With r2SCAN with HSE06's shift, we obtain for amorphous Al47Si28B25 oxynitride with 19% N (remark: a learned potential made the glass) a calculated Tauc gap of 5.89 eV and a n(633 nm) of 1.627. Calculations on amorphous Ga27As34Se39 with r2SCAN+rVV10 (remark: a learned potential made the glass) yield a volumetric mass density of 4.769 g/cm3, an E-modulus of 34.5 GPa, an average CN of 3.15, a mean bond length ⟨d⟩ of 2.458 angstrom and a formation energy of -0.317 eV/atom. Calculations on amorphous (In2O3)0.471(ZnO)0.529 with r2SCAN+rVV10 (remark: a learned potential made the glass) yield a volumetric mass density of 6.553 g/cm3, an E-modulus of 102 GPa, a ⟨CN_cation⟩ of 5.12, a mean bond length ⟨d⟩ of 2.111 angstrom and a formation energy of -1.70 eV/atom. With r2SCAN+rVV10, we obtain for amorphous Si73C20H7 (at.%, density 2.239 g/cm³) (remark: a learned potential made the glass) an E-modulus of 118 GPa, a mean bond length ⟨d⟩ of 2.189 angstrom, a formation energy of 0.273 eV/atom and a calculated pressure of -4.4 GPa. With r2SCAN+rVV10, we obtain for amorphous As17Ge5Se78 (remark: a learned potential made the glass) a volumetric mass density of 4.271 g/cm3, an E-modulus of 13.0 GPa, an average CN of 2.27, a mean bond length ⟨d⟩ of 2.392 angstrom and a formation energy of -0.0110 eV/atom. With r2SCAN+rVV10, we obtain for amorphous 76.8SiO2·8.1P2O5·15.1MgO (remark: a learned potential made the glass) a volumetric mass density of 2.424 g/cm3, an E-modulus of 66.4 GPa, a ⟨CN_cation⟩ of 4.08, a mean bond length ⟨d⟩ of 1.670 angstrom and a formation energy of -2.86 eV/atom. Calculations on amorphous (SnO2)0.734(In2O3)0.266 with r2SCAN+rVV10 (remark: a learned potential made the glass) yield a volumetric mass density of 6.627 g/cm3, an E-modulus of 117 GPa, a ⟨CN_cation⟩ of 5.76, a mean bond length ⟨d⟩ of 2.103 angstrom and a formation energy of -1.76 eV/atom. Calculations on amorphous Si36La14Te50 oxide with DFT-r2SCAN (remark: a learned potential made the glass) yield a static relative permittivity of 13.1. Calculations on amorphous 46SnO2·46ZnO·8WO3 with r2SCAN with HSE06's shift (remark: a learned potential made the glass) yield a calculated Tauc gap of 2.83 eV and a n(633 nm) of 2.064. Calculations on amorphous Al50Si22La20Ti8 oxide with a learned potential yield a volumetric mass density of 3.616 g/cm3, an atomic density (N) of 74.28 atoms/nm³ and a ⟨CN_cation⟩ of 4.879. With r2SCAN with HSE06's shift, we obtain for amorphous 29Al2O3·55.1HfO2·15.9Y2O3 (remark: a learned potential made the glass) a calculated Tauc gap of 5.68 eV and a n(633 nm) of 1.937. Calculations on amorphous 55.5In2O3·26.4Ga2O3·18.2SiO2 with DFT-r2SCAN (remark: a learned potential made the glass) yield a static relative permittivity of 13.2. Calculations on amorphous Si89Ca11 oxide with r2SCAN+rVV10 (remark: a learned potential made the glass) yield a volumetric mass density of 2.382 g/cm3, an E-modulus of 65.2 GPa, a ⟨CN_cation⟩ of 4.15, a mean bond length ⟨d⟩ of 1.732 angstrom and a formation energy of -3.00 eV/atom. Calculations on amorphous 58.5SiO2·17La2O3·24.6TiO2 with r2SCAN with HSE06's shift (remark: a learned potential made the glass) yield a calculated Tauc gap of 4.59 eV and a n(633 nm) of 1.824. Calculations on amorphous 83SnO2·9.9In2O3·7Al2O3 with DFT-r2SCAN (remark: a learned potential made the glass) yield a static relative permittivity of 13.8. With r2SCAN with HSE06's shift, we obtain for amorphous 44.9Al2O3·46.4SiO2·8.7ZrO2 (remark: a learned potential made the glass) a calculated Tauc gap of 5.92 eV and a n(633 nm) of 1.634.